DFT results

DFT-r2SCAN gives the (100) surface plane of Ba4As2O [I4mm, no. 107] (slab thickness = 5.1 Å) a theoretical energy band gap of 1.0 eV.
DFT-HSE06 predicts that the (11-20) surface of HfTaNb2C4 [R3m] (7.9 Å film) has a theoretical energy band gap of 0.0 eV.
AM05 predicts that Sc2Al4As5Se [C2, no. 5] has a theoretical energy band gap of 0.0 eV.
DFT-r2SCAN predicts that a (11-20) film of ScInAl (roughly 14 Å in thickness, outermost Al sites occupied by Cd) has a theoretical energy band gap of 0.0 eV.
DFT-HSE06 predicts that the (11-20) surface of Ti3AgTe6 [R-3] (9.8 Å film) has a theoretical energy band gap of 0.0 eV.
DFT-r2SCAN predicts that the (100) surface of RhNi3 [Pmmn] (8.2 Å film) has a theoretical energy band gap of 0.0 eV.
DFT-r2SCAN predicts that the (100) surface plane of Sc4Ge2O [I4/mmm, no. 139] (slab thickness = 4.1 Å) has a theoretical energy band gap of 0.0 eV.
DFT (LDA) gives the (311) surface plane of β1-Ni3Si (slab thickness = 7.3 Å) a theoretical energy band gap of 0.0 eV. As measured, bulk Ni3Si (Pm-3m) has a band gap of 0 eV (metallic, no gap).